Calculated properties

r2SCAN meta-GGA predicts that Bi4RuI2 [I4/m] has a band edge's slope at 300 K (valence edge at a fixed lattice) of 0.57 meV/K, a band edge's zero point shift (valence edge at a fixed lattice) of 70 meV and a band edge's shift at 300 K (valence edge at a fixed lattice) of 210 meV.